First-principles data

r²SCAN+D3(BJ)-ATM run on O5SeSrZn [C2/c, #15] finished: static k value = 16.2